When an ordered alloy with Mg substituting for 1 of 8 Al atoms in AlN [#186] (wurtzite structure, neutral Al7MgN8 cell of symmetry P3m1, in shear on (10-10) along [-12-10], other stresses relaxed) is calculated with DFT (PBEsol), the true shear stress (at 20% shear strain) is 12.3 GPa, the true shear stress (at 21% shear strain) is 12.2 GPa, the true shear stress (at 22.8% shear strain) is 11.9 GPa and the true shear stress (at 24.5% shear strain) is 10.9 GPa.
We ran DFT (PBEsol) on TiN [Fm-3m] (in shear on (001) along [100], other stresses relaxed) and found that its true shear stress (at 21% shear strain) is 33.8 GPa, its true shear stress (at 24.5% shear strain) is 37.4 GPa, its true shear stress (at 28% shear strain) is 39.7 GPa, its true shear stress (at 29.8% shear strain) is 40.0 GPa, its true shear stress (at 31.5% shear strain) is 39.7 GPa and its true shear stress (at 35% shear strain) is 36.7 GPa.
When an ordered alloy with As substituting for 1 of 32 Si atoms in Si [#227] (neutral Si31As cell of symmetry I-43m, in shear on (111) along [11-2], other stresses relaxed) is calculated with DFT (PBEsol), the true shear stress (at 21% shear strain) is 5.95 GPa, the true shear stress (at 24.5% shear strain) is 6.37 GPa, the true shear stress (at 25.9% shear strain) is 6.42 GPa, the true shear stress (at 28% shear strain) is 6.32 GPa and the true shear stress (at 31.5% shear strain) is 6.17 GPa.
We ran DFT (PBEsol) on InP [F-43m] (under a constant hydrostatic tension of 2 GPa, in shear on (111) along [11-2], other stresses relaxed, stress and strain counted from the hydrostatic state) and found that its true shear stress (at 42% shear strain) is 4.16 GPa.
When cubic Rh [#225] (in shear on (111) along [11-2], other stresses relaxed) is calculated with DFT (PBEsol), the true shear stress (at 1.4% shear strain) is 2.10 GPa, the true shear stress (at 3.5% shear strain) is 5.07 GPa, the true shear stress (at 7% shear strain) is 9.34 GPa, the true shear stress (at 10.5% shear strain) is 12.3 GPa, the true shear stress (at 12.2% shear strain) is 13.2 GPa and the true shear stress (at 14% shear strain) is 13.7 GPa.
When an ordered alloy with Al substituting for 1 of 2 Ga atoms in GaN [#186] (wurtzite structure, neutral GaAlN2 cell of symmetry P3m1, Al fills whole (0001) planes, in shear on (10-10) along [-12-10], other stresses relaxed) is calculated with DFT (r2SCAN), the true shear stress (at 21% shear strain) is 19.7 GPa, the true shear stress (at 24.5% shear strain) is 20.6 GPa, the true shear stress (at 28% shear strain) is 20.5 GPa and the true shear stress (at 31.5% shear strain) is 18.9 GPa.
We ran RPBE on RuAl [Pm-3m] (in shear on (110) along [1-10], other stresses relaxed) and found that its true shear stress (at 21% shear strain) is 15.7 GPa, its true shear stress (at 22.5% shear strain) is 16.2 GPa, its true shear stress (at 23.5% shear strain) is 16.1 GPa, its true shear stress (at 24.5% shear strain) is 15.6 GPa and its true shear stress (at 28% shear strain) is 13.4 GPa.
We ran DFT (r2SCAN) on Mo [Im-3m] (in shear on (123) along [11-1], other stresses relaxed) and found that its true shear stress (at 1.4% shear strain) is 1.88 GPa, its true shear stress (at 3.5% shear strain) is 4.75 GPa, its true shear stress (at 7% shear strain) is 9.17 GPa, its true shear stress (at 10.5% shear strain) is 12.6 GPa, its true shear stress (at 14% shear strain) is 15.1 GPa and its true shear stress (at 17.5% shear strain) is 16.5 GPa.
When cubic CaF2 [#225] (fluorite-type structure, in shear on (111) along [11-2], other stresses relaxed) is calculated with DFT (r2SCAN) (remark: past the first instability in r2SCAN), the true shear stress (at 17.5% shear strain) is 8.29 GPa, the true shear stress (at 21% shear strain) is 9.51 GPa, the true shear stress (at 24.5% shear strain) is 10.1 GPa, the true shear stress (at 25.4% shear strain) is 10.0 GPa, the true shear stress (at 26.2% shear strain) is 9.92 GPa and the true shear stress (at 27.1% shear strain) is 9.87 GPa.
When cubic W [#229] (under a constant hydrostatic pressure of 4 GPa, in shear on (112) along [-1-11], other stresses relaxed, stress and strain counted from the hydrostatic state) is calculated with DFT (r2SCAN), the true shear stress (at 19.2% shear strain) is 19.4 GPa and the true shear stress (at 21% shear strain) is 18.8 GPa.
We ran DFT (r2SCAN) on trigonal SiO2 [#152] (α-quartz structure, in shear on (01-11) along [-12-1-3], other stresses relaxed) (remark: the indices depend on the axes' setting, which may be turned 180° about c from the usual one) and found that its true shear stress (at 42% shear strain) is 15.5 GPa, its true shear stress (at 43% shear strain) is 15.5 GPa, its true shear stress (at 43.8% shear strain) is 15.5 GPa, its true shear stress (at 44.6% shear strain) is 15.2 GPa and its true shear stress (at 45.5% shear strain) is 16.4 GPa.
When hexagonal ZnO [#186] (wurtzite structure, in shear on (11-22) along [11-2-3], other stresses relaxed) is calculated with DFT (r2SCAN), the true shear stress (at 17.5% shear strain) is 5.58 GPa, the true shear stress (at 18.4% shear strain) is 5.36 GPa, the true shear stress (at 19.2% shear strain) is 4.67 GPa and the true shear stress (at 21% shear strain) is 0.91 GPa.